KN2O2SF5 [P21/m], Cl substituting for S, 1 of 4 replaced by evGW0@r2SCAN => calculated maximum bandgap in the neighbourhood of the Fermi energy 4.898 eV, calculated gap between the highest occupied and lowest unoccupied levels 4.898 eV
In8P3As5 [R3m], neutral As on the P site (site 2 of 3), 48-site supercell by DFT-HSE06 => calculated maximum bandgap in the neighbourhood of the Fermi energy 0.642 eV, calculated gap between the highest occupied and lowest unoccupied levels 0.642 eV